Calculated properties

[HSE] Na3Pa2ZrTe6 (space group #12): calculated direct band gap = 0.37 eV